First-principles data

Calculations on interstitial O at the (112)[1-10] symmetric tilt grain boundary in C11b WSi2 (Γ = 1/0.82 atoms/nm²) with RPBE (remark: not checked against measurements) yield an effect of solute on work of separation, per solute atom, Rice-Wang (positive = cohesion-enhancing, negative = embrittling), without solute rearrangement to other surface sites of -1.88 eV. Calculations on tungsten at the coherent heterophase boundary joining the (111) plane of iridium to the (0001) plane of ruthenium (1 solute per 0.77 nm², 1:1 surface unit cell match, twist angle 0°, Ru strain 0.5% and 0.5%) with r2SCAN (remark: this method missed its lab check; an idealized interface, with no sites tried inside the Ru; the conductor would break within itself first) yield a change in Griffith work of interfacial separation per solute atom (Rice-Wang, negative if embrittling), solute on the iridium fracture surface of -0.53 eV and a change in the Griffith work of interfacial separation due to the solute (solute on the Ir fracture surface) of -0.11 J/m^2.